Calculated properties

Within LAK on r2SCAN geometries, an O atom (bonded to 4 Zn; 2.51 Å from the defect) at interstitial H (charge +1; as a hydroxyl; nearest metals Ga at 2.2 Å, Zn at 2.3 Å, Zn at 2.3 Å, Zn at 2.7 Å and Zn at 2.8 Å) in amorphous 1:3:6 indium-gallium-zinc oxide (remark: such values missed their lab check; a learned potential made the glass; includes a lasting rearrangement of the glass) is found to have a quadrupole coupling C_Q of ¹⁷O of 1.42 MHz. Within optB88-vdW on rev-vdW-DF2 geometries, an ordered monolayer of the carboxylic acid C3H6O2 (R-COOH → RCOO* + ½ H2, R = ethyl) on bare Rh(111) (4.02 molecules per nm², 1 per cell) (remark: not checked against measurements; noisy by about 0.05 eV) is found to have a work function of the uncoated surface of 5.46 eV. The reaction O-H* + Y(MeCp)3 → O-Y(MeCp)2* + MeCpH (first ligand exchange) on hydroxylated α-Al2O3 (0001) with a bridging OH density of 15.3 nm⁻² (1.37 nm² supercell) was studied in transition-state theory on r2SCAN+rVV10 (remark: this method missed its lab check on barriers), where its log10 of the rate constant of crossing the barrier in s⁻¹ (from the adsorbed state, 100 °C) equals -3.1, its log10 of the rate constant of crossing the barrier in s⁻¹ (from the adsorbed state, 200 °C) equals 0.3, its log10 of the rate constant of crossing the barrier in s⁻¹ (from the adsorbed state, 300 °C) equals 2.5 and its log10 of the rate constant of crossing the barrier in s⁻¹ (from the adsorbed state, 400 °C) equals 4.1. Within ωB97M-V//ωB97X-D3(BJ), the gas-phase dissociative electron attachment e⁻ + Mo(CO)(PMe3) → Mo(PMe3)⁻ (as loosely held pieces) + CO (remark: not checked against measurements) is found to have a thermochemical threshold energy at 0 K of 0.96 eV. the reaction SiH2I2* → SiHI2* + H* on Si-terminated tetragonal WSi2(112) precovered with 14.5 F per nm² (1.24 nm² cell) was studied in harmonic transition-state theory on RPBE//rev-vdW-DF2 (remark: the layer has a lower arrangement that the search missed; the surface itself rearranges; counts from the reactant's rearranged layer; may include a further rebuilding of the surface; only an estimate, as no saddle converged), where its log10 of the reaction probability per collision from the gas (300 °C, if the layer doesn't block it) equals -25.9. Al on Ga's site next to Mg on Ga's site in β-Ga2O3 (space group C2/m) (charge 0, spin 1/2, on the Ga site with 6 O at a mean 2.00 Å and the Ga site with 6 O at a mean 2.00 Å, about C1 symmetry, nucleus: O with 1 Ga at 1.93 Å, 1 Al at 2.00 Å and 1 Mg at 2.17 Å, with the most spin) was studied in PBEsol on HSE06 geometries, where its isotropic ¹⁷O hyperfine coupling a equals -21.7 MHz, its axial ¹⁷O hyperfine coupling b (A∥ = a + 2b) equals -75.1 MHz, its quadrupole coupling eQVzz/h of ¹⁷O equals -6.30 MHz and its net spin on the atom (in its Voronoi cell) equals 0.513 electrons. Ag_i in amorphous Si3N4 (mean over the most stable site of each cell) was studied in PBEsol on r2SCAN geometries (remark: not checked against measurements; a learned potential made the glass; the guest binds to a flaw of the glass in some cells; a charge between them is left out, as it didn't stay on the guest), where its transition level above valence band (+1/-1) equals 1.63 eV. Ir(hfac)(ads) → Ir(CF3C(O)CC(CF3)O)(ads) + H(ads) on Ir(100) (hfac: hexafluoroacetylacetonate) was studied in optB88-vdW//rev-vdW-DF2 (remark: the same calculation in rev-vdW-DF2 missed its lab check), where its activation barrier from the adsorbed reactant equals 0.88 eV.